Compound	Symmetry	System	Method	Remark	Result
trigonal potassium iridium telluride KIrTe2	No. 164	-	GAM	-	m_e* 0.28 mₑ
triclinic C28H24N2O4S4	No. 2	P = 0.5 GPa	r²SCAN+D3(BJ)	without LO-TO splitting	ω_max(Γ) 3232 1/cm
tetragonal barium tantalum sulfide BaTa4S6	No. 123	-	WC	-	average volume per atom 19.4 Å³ per atom
Ti2Ag	I4/mmm	+1.5% uniaxial strain along [100]	MN12-L	-	density of states N(E) averaged over approximately E_F ± 0.2 eV 0.531 states/eV per atom; mean magnitude of the group velocity on the Fermi surface 3.931 10⁵ m/s